Computed values

With DFT (r2SCAN), we obtain for Fe substituting for Ni in HfNiP in P-6m2 (1 in 12) a lattice constant a of 3.730 Å, a lattice constant c of 3.573 Å, a mean distance from the doped site to its 3 nearest neighbours of 2.176 Å and a change in volume per atom of 0.087 %.